[TASK] trigonal Sb7AlN4P4 (space group P3m1, No. 156), at the lattice parameters of In7AlN4P4: computed E_gap = 0.00 eV
[r2SCAN] Pt5PbP (space group P4/mmm), +2.4% biaxial strain in the (110) plane, other dimensions held: computed E_gap = 0.00 eV
[HSE06] hexagonal Zr6RuSi2 (space group P-62m, No. 189), at the lattice parameters of Zr6RuGa2: computed E_gap = 0.00 eV
[PBEsol] tetragonal Sc5CoGa4 (space group P4/mmm, No. 123): computed E_gap = 0.00 eV